Computed values

## Na3ClI2 (space group Imm2)
DFT-PBEsol results
remark: doubtful
hole mass (harmonic mean over directions): 1.719 m_e

## strontium hexafluorosilicate (SrSiF6) (space group R-3)
SCAN results
calculated band gap: 8.43 eV

## TiB (space group Pnma), +2.4% biaxial strain in the (010) plane, other dimensions held
DFT-r2SCAN results
mean distance to the nearest neighbour: 2.096 Å
shortest distance from Ti to its first shell of neighbours: 2.383 Å
longest distance from Ti to its first shell of neighbours: 2.630 Å

## C5H8BrIN2OTe (space group P-1)
rVV10 results
lowest optical phonon at the zone centre (negative if imaginary): 32.09 cm⁻¹

## lead metatantalate (PbTa2O6) (space group P4/mmm)
DFT-r2SCAN results
calculated band gap: 2.62 eV

## TiBi2Sb (space group Cmc21), on the lattice of HfBi2Sb
DFT-r2SCAN results
elastic Debye temperature: 181.5 K

## CrFe2Ni9 (space group P4/mmm)
DFT-r2SCAN results
density of states within about 0.4 eV of the Fermi level: 0.739 states/eV per atom
spin polarisation near the Fermi level: -5.99 %
shear modulus (Hill average): 104.8 GPa
Young's modulus (Hill average): 267.3 GPa
elastic constant C11: 277.8 GPa
elastic constant C12: 161.0 GPa

## PdIn2F5 (space group P4/mmm), +2% biaxial strain in the (001) plane
DFT-r2SCAN results
volume: 19.3 Å³/atom